Calculated properties

When trigonal Ni1 Pt2 Si3 Ti3 (P3m1, No. 156) (-1% uniaxial strain parallel to [11$\bar{2}$0]) is calculated with r²SCAN, the lattice parameter a is 4.080 Å, the c is 10.02 Å, the mass per unit volume is 7.830 g/cc, the ⟨d$_{NN}$⟩ is 2.453 Å, the minimum first-shell distance around Ni is 2.380 Å and the largest Ni–ligand distance in the first coordination shell is 2.483 Å.
We ran GGA-PBEsol on orthorhombic Co1 Ni3 Si8 (Cmmm, No. 65) ((010) biaxial strain, ε = +2.25%) and found that its atomic volume is 13.0 Å3/atom.
When tetragonal Ba2 Cu1 O6 W1 (I4/mmm, No. 139) ((001) biaxial strain, ε = -1%) is calculated with r²SCAN, the lattice parameter a is 5.500 Å, the c is 8.873 Å, the mass per unit volume is 7.646 g/cc, the ⟨d$_{NN}$⟩ is 2.098 Å, the minimum first-shell distance around Cu is 1.962 Å and the largest Cu–ligand distance in the first coordination shell is 1.962 Å.
We ran GGA-PBEsol on rhombohedral Se3 Sn2 Te2 Zn3 (R$\bar{3}$m, No. 166) and found that its atomic volume is 23.1 Å3/atom.
When hexagonal N2 W1 Zr1 (P$\bar{6}$, No. 174) ((0001) biaxial strain, ε = -2%) is calculated with GGA-PBEsol, the near-Fermi-level density of states (DOS, window half-width ≈ 0.4 eV) is 0.169 states/eV per atom, the energy relative to the unstrained structure is 18.55 meV atom⁻¹ and the mean in-plane normal stress in the tension-positive convention is -12.78 GPa.
We ran PET-OMAD-S (machine-learned potential) on orthorhombic ordered Hf$_{0.75}$Zr$_{0.25}$Ru (Fmmm, No. 69) and found that its atomic volume is 16.6 Å3/atom.
We ran Stillinger-Weber (force field) on rhombohedral ordered Hg$_{0.4}$Zn$_{0.6}$S$_{0.4}$Te$_{0.6}$ (R3m, No. 160) (-3% uniaxial strain parallel to [1$\bar{1}$00]) and found that its energy relative to the unstrained structure is 5.259 meV atom⁻¹ and its axial stress under uniaxial loading (tensile positive) is -2.133 GPa.
We ran HSE on NaZr3O6 (Cm) and found that its computed VBM–CBM gap is 0.00 eV.